Simulation summary

Ti₃Pd₅ in P4/mmm, +3% biaxial strain in the (001) plane / MEAM (force field) / E(ε) − E(0): 13.50 meV/atom / average in-plane stress (tensile positive): 4.817 GPa
VNbWC₃ in I4mm, +0.5% uniaxial strain along [100] / PET-MAD-S 1.6 (machine-learned potential) / E(ε) − E(0): 0.237 meV/atom / applied uniaxial stress (σ > 0 for tension): 1.503 GPa